MACE-MPA-0+D3(BJ) (machine-learned potential) predicts that In2SeS [Pmn2_1] has an average volume per atom of 24.7 Å³ per atom.
DFT-PBEsol gives ThRu3B2 [P6/mmm] a bulk modulus B of 250 GPa.
SevenNet-l3i5 (machine-learned potential) predicts that an isolated sheet of Sn2Pt2Se3S5 has a mixing energy relative to isostructural SnPtS4 and SnPtSe4 sheets of 9.955 meV atom⁻¹.
DFT-PBE gives the (001) surface of clinopyroxene MgGeO3 [C2/c] (7.7 Å film) (remark: doubtful: the cells may differ in a second way, such as a distortion that only some of them made, so their differences needn't come from the stated change) an ionization energy of 6.41 eV.
DFT-PBEsol gives a neutral Cu-site vacancy in copper hydride (CuH) [P6_3mc] (48-atom supercell) a mean radial displacement of the defect's first coordination shell (positive outward) of -0.110 Å and a largest host-atom relaxation distance of 0.346 Å.
PBE+D3(BJ) gives an isolated sheet of TaWS4 [Pmma] (1-layer-thick film) a D(E) averaged from about 0.2 eV below to about 0.2 eV above E_F of 0.429 states/eV per atom.
DFT (LDA) gives the (0 0 1) facet of rocksalt hafnium nitride [Fm-3m] (6.8 Å thick layer) a specific surface energy of 1.88 J/m².
DFT-PBE predicts that the (111) surface of L12 PdNi3 [Pm-3m] (6.3 Å film) has an E_vac − E_F of 5.01 eV.
DFT (LDA) predicts that SiGe [Pmma] has a calculated lowest direct band-gap energy E_dir of 0.493 eV.
DFT-PBE predicts that the (001) surface of rock-salt RbCl [Fm-3m] (9.8 Å film) has an ionization energy of 5.96 eV.
DFT (LDA) gives Pt2GeSi [Pmc2_1] a D(E) averaged from about 0.2 eV below to about 0.2 eV above E_F of 0.245 states/eV per atom.
DFT-PBE predicts that the (10-10) facet of omega-phase titanium (9.0 Å thick layer) has a D(E) averaged from about 0.2 eV below to about 0.2 eV above E_F of 1.530 states/eV per atom.
As measured, TaSi2 (P6222) has a work function of 4.71 eV (298 K). DFT-PBE predicts that the (0001) facet of C40 tantalum disilicide (8.8 Å thick layer) has an E_vac − E_F of 4.20 eV.
DFT-PBEsol gives the (10-10) surface of Fe2P-type Pt2Ge [P-62m] (5.9 Å film) an average distance from each atom to its closest neighbor of 2.512 Å, a geometric slab thickness excluding atomic radii of 4.180 Å and a shortest interatomic distance d_min of 2.502 Å.
DFT-PBE gives Fe8SeSTe6 [Amm2] a magnetic moment per atom of 0.93 μB per atom.
DFT-r2SCAN gives TiGeSi [F222] a formation energy of -0.44 eV per atom.
DFT-r2SCAN predicts that RuRh3Al4 [Im-3m] has a calculated density of 8.161 g cm⁻³, an average distance from each atom to its closest neighbor of 2.577 Å, a lattice parameter a of 5.950 Å, a mean interatomic distance between rhodium and its 8 nearest neighbouring atoms of 2.577 Å and a mean interatomic distance between ruthenium and its 8 nearest neighbouring atoms of 2.577 Å.
GFN1-xTB (tight binding) gives SnSi7C4Ge4 [P3m1] a bulk modulus B of 109 GPa.
DFT-PBEsol predicts that Pd2GeSi [Pmc2_1] has an average volume per atom of 15.2 Å³ per atom.
DFT (LDA) gives a sheet of Sn3SSe5 [P31m] (2 layers) a cleavage energy of 0.29 J/m².
WC gives the (0 0 1) facet of SrPtIn2 [Cmcm] (7.9 Å thick layer) an E_vac − E_F of 3.50 eV.
DFT-PBE gives a substitutional Pb impurity at the Al site in C15 yttrium dialuminide (1 out of 16) a lattice parameter a of 7.934 Å, a ⟨d⟩ from the doped site to its 6 NNs of 2.937 Å and a ΔV/V (per-atom volumes) of 2.275 %.
PET-OMAD-S (machine-learned potential) predicts that the (001) surface of Li2Pt3B [P4332] (6.8 Å film) has a specific surface energy of 1.65 J/m².
DFT-r2SCAN gives silver thiophosphate (Ag3PS4) [Pmn2_1] a formation energy of -0.28 eV per atom.
DFT-PBEsol gives the (11-20) facet of Ta2CN [P3m1] (4.8 Å thick layer) an average distance from each atom to its closest neighbor of 2.014 Å, a geometric slab thickness excluding atomic radii of 3.493 Å and a shortest interatomic distance d_min of 1.995 Å.
DFT-PBE gives the (0 1 0) facet of TiW [Cmmm] (9.1 Å thick layer) an E_vac − E_F of 4.63 eV.
As measured, MoS2 (P63/mmc) has an electron affinity of 4 eV. DFT-PBEsol gives an isolated sheet of 3R-molybdenum disulfide [R3m] (5L) (remark: doubtful) an electron affinity (EA) of 4.61 eV.
vdW-DF-cx gives an isolated sheet of InSbTe3 (remark: doubtful) an electron affinity (EA) of 5.02 eV.
DFT-PBEsol predicts that a substitutional Co impurity at the Mn site in manganese aluminum boride MAB phase [Cmmm] (1 out of 10) has a lattice parameter a of 2.879 Å, a b lattice parameter of 11.00 Å, a c-axis length of 2.790 Å, a ⟨d⟩ from the doped site to its 6 NNs of 2.131 Å and a ΔV/V (per-atom volumes) of 0.117 %.
PBE+D3(BJ) gives an isolated sheet of TaMoSe4 [Pmmn] (1-layer-thick film) a formation energy of -0.61 eV per atom.
DFT-PBEsol predicts that In substituting for Al in MoAlSi [P3212] (1 in 9) has a lattice parameter a of 4.749 Å, a c-axis length of 6.604 Å, a ⟨d⟩ from the doped site to its 10 NNs of 2.742 Å and a ΔV/V (per-atom volumes) of 1.788 %.
DFT-r2SCAN gives a substitutional Au impurity at the Co site (next to 2 Co, 2 Pt and 6 Si) in Co2PtPdSi4 [Pm] (1 out of 8) a substitution energy of 1.67 eV.